| crystal | case | method | result |
|---|---|---|---|
| the reactant complex of the gas-phase protolysis BBr3 + (CH3)3CNH2 → BBr2NHC(CH3)3 + HBr | singlet | ωB97X-D3(BJ) | B–Br distance (bond broken in the reaction) 2.01 Å; bond order (Mayer) of the B–Br bond broken on going from reactants to products 1.15; H–N distance (bond broken in the reaction) 1.02 Å; bond order (Mayer) of the H–N bond broken on going from reactants to products 0.91; separation of the boron and nitrogen atoms between which the reaction forms a bond 1.62 Å; Mayer bond order of the B–N bond formed in the reaction 0.87 |
| intermediate of the gas-phase ligand exchange BBr3 + Al(N(CH3)2)3 → BBr2N(CH3)2 + Al(N(CH3)2)2Br | singlet state, old and new bonds both present | ωB97X-D3(BJ) | B–Br distance (bond broken in the reaction) 2.20 Å; bond order (Mayer) of the B–Br bond broken on going from reactants to products 0.71; Al–N distance (bond broken in the reaction) 2.00 Å; bond order (Mayer) of the Al–N bond broken on going from reactants to products 0.59; separation of the boron and nitrogen atoms between which the reaction forms a bond 1.55 Å; Mayer bond order of the B–N bond formed in the reaction 0.97 |
| ligand-transfer intermediate in the gas-phase reaction BBr3 + BCl3 → BBr2Cl + BBrCl2 | singlet state, old and new bonds both present | ωB97X-D3(BJ) | separation of the boron and bromine atoms between which the reaction forms a bond 2.13 Å; Mayer bond order of the B–Br bond formed in the reaction 0.81 |
| pre-reactive complex in the gas-phase insertion reaction of BBr3 with SiHCl to give BBr2SiHBrCl | singlet state | ωB97X-D3(BJ) | B–Br distance (bond broken in the reaction) 2.10 Å; bond order (Mayer) of the B–Br bond broken on going from reactants to products 0.82; separation of the boron and silicon atoms between which the reaction forms a bond 2.55 Å; Mayer bond order of the B–Si bond formed in the reaction 0.15; separation of the silicon and bromine atoms between which the reaction forms a bond 2.44 Å; Mayer bond order of the Si–Br bond formed in the reaction 0.72 |
| gas-phase ligand-exchange TS for BBr3 + SiH(CH3)3 → BHBr2 + SiBr(CH3)3 | on the S = 0 spin surface | ωB97X-D3(BJ) | breaking B–Br bond length 2.05 Å; bond order (Mayer) of the B–Br bond undergoing cleavage 0.92; breaking Si–H bond length 1.81 Å; bond order (Mayer) of the Si–H bond undergoing cleavage 0.33; r_B–H (forming bond) 1.23 Å; MBO of the forming B–H bond 0.62 |